Within DFT (PBE), PdPtTe2Se2 (P3m1) is found to have a density of states within about 0.4 eV of the Fermi level of 0.384 states/eV per atom. Hf3TiC4 (Pmmm) was studied in DFT (PBE), where its density of states within about 0.4 eV of the Fermi level equals 0.147 states/eV per atom. A neutral Hf vacancy in HfZrN2 (P-6m2) (36-atom cell) was studied in DFT (r2SCAN), where its density of states within about 0.4 eV of the Fermi level equals 0.252 states/eV per atom. SnGe4 (I-4m2) was studied in vdW-DF2, where its density of states within about 0.4 eV of the Fermi level equals 0.163 states/eV per atom. Within DFT (PBE), PdNiGe (Pmn21) is found to have a density of states within about 0.4 eV of the Fermi level of 0.389 states/eV per atom. The point defect Ti_Nb^{×} in TiNbCN (R3m) (supercell size: 28 atoms) was studied in DFT (PBEsol), where its density of states within about 0.4 eV of the Fermi level equals 0.337 states/eV per atom. Within DFT (LDA), ZrNi5 (F-43m) (remark: doubtful) is found to have a density of states within about 0.4 eV of the Fermi level of 1.052 states/eV per atom. body-centered cubic Tl was studied in PBE+D3(BJ) (remark: doubtful), where its density of states within about 0.4 eV of the Fermi level equals 0.540 states/eV per atom. Si2CGe (P3m1) was studied in DFT (PBEsol), where its density of states within about 0.4 eV of the Fermi level equals 0.176 states/eV per atom. Ga substituting for Sn in Zr2CSn MAX phase (P63/mmc) (25% Ga) was studied in LAK, where its density of states within about 0.4 eV of the Fermi level equals 0.323 states/eV per atom. Ru3Al2Si (P-3m1) was studied in LAK, where its density of states within about 0.4 eV of the Fermi level equals 0.459 states/eV per atom. Within GFN1-xTB (tight binding), the point defect Sb_S (next to 3 W) in NbWS4 (P-6m2) (1/16 substitution) is found to have a density of states within about 0.4 eV of the Fermi level of 0.595 states/eV per atom. W3ZrGeSi4 (Cm) was studied in SCAN, where its density of states within about 0.4 eV of the Fermi level equals 0.181 states/eV per atom. Within PBE+D3(BJ), the point defect v_S^{×} (site 1 of 2) in Nb2S2SeTe (P3m1) (supercell size: 24 atoms) (remark: doubtful) is found to have a density of states within about 0.4 eV of the Fermi level of 0.702 states/eV per atom. Within DFT (LDA), the point defect Pt_Cu in theta-CuGa2 (P4/mmm) (1/8 substitution) is found to have a density of states within about 0.4 eV of the Fermi level of 0.259 states/eV per atom. The point defect As_Sn in Si4Ge3Sn (P3m1) (1/4 substitution) was studied in DFT (LDA), where its density of states within about 0.4 eV of the Fermi level equals 0.146 states/eV per atom. V2AlC MAX phase (P63/mmc) was studied in revTPSS, where its density of states within about 0.4 eV of the Fermi level equals 0.543 states/eV per atom. The point defect Mo_Zr^{×} in C15 ZrMo2 (Fd-3m) (supercell size: 24 atoms) was studied in DFT (r2SCAN), where its density of states within about 0.4 eV of the Fermi level equals 0.618 states/eV per atom. Bi substituting for Si (site 4 of 4) in Ti3IrSi4 (Pm) (12.5% Bi) was studied in r2SCAN+D3(BJ)-ATM, where its density of states within about 0.4 eV of the Fermi level equals 0.547 states/eV per atom. The point defect Ti_V in VW (Cmmm) (dopant: Ti, 6.25%) was studied in DFT (PBE), where its density of states within about 0.4 eV of the Fermi level equals 0.905 states/eV per atom. Within RPBE, the point defect v_Sc^{×} in YScCo4B4 (P4/mmm) (supercell size: 40 atoms) is found to have a density of states within about 0.4 eV of the Fermi level of 0.459 states/eV per atom. Within vdW-DF-cx, the point defect Re_Mo (site 1 of 3) in Mo3VS8 (Pmm2) (1/6 substitution) is found to have a density of states within about 0.4 eV of the Fermi level of 0.283 states/eV per atom. Within SCAN, TiAlO3 (R3c) is found to have a density of states within about 0.4 eV of the Fermi level of 0.474 states/eV per atom, a spin polarisation near the Fermi level of 99.78 % and a largest spin moment on one atom of 0.900 μB. The point defect B_i^{×} in CaIrO3 (Cmcm) (supercell size: 30 atoms) was studied in DFT (r2SCAN), where its density of states within about 0.4 eV of the Fermi level equals 0.302 states/eV per atom, its spin polarisation near the Fermi level equals -19.53 % and its largest spin moment on one atom equals 0.168 μB. Within DFT (PBE), YNbSi4 (Amm2) is found to have a density of states within about 0.4 eV of the Fermi level of 0.289 states/eV per atom. Within DFT (r2SCAN), Nb2W2S7Se (Pm) (remark: doubtful) is found to have a density of states within about 0.4 eV of the Fermi level of 0.425 states/eV per atom. Within DFT (PBEsol), WIrRu2O8 (P2/m) is found to have a density of states within about 0.4 eV of the Fermi level of 0.622 states/eV per atom. The point defect Al_Si (next to 5 Si, 1 Ta and 4 W) in TaW3Si8 (Fmmm) (1/16 substitution) was studied in DFT (PBE), where its density of states within about 0.4 eV of the Fermi level equals 0.258 states/eV per atom. RuCoAl2 (Fm-3m) was studied in revPBE (remark: doubtful), where its density of states within about 0.4 eV of the Fermi level equals 0.530 states/eV per atom. Within DFT (LDA), CuAlSnO4 (Imma) (remark: doubtful) is found to have a density of states within about 0.4 eV of the Fermi level of 0.218 states/eV per atom and a spin polarisation near the Fermi level of -52.86 %. TaMoCo6 (P-6m2) was studied in DFT (PBE), where its density of states within about 0.4 eV of the Fermi level equals 0.955 states/eV per atom. A neutral W vacancy in vacancy-ordered double perovskite Rb2WCl6 (Fm-3m) (36-atom cell) was studied in DFT (r2SCAN) (remark: doubtful), where its density of states within about 0.4 eV of the Fermi level equals 0.459 states/eV per atom.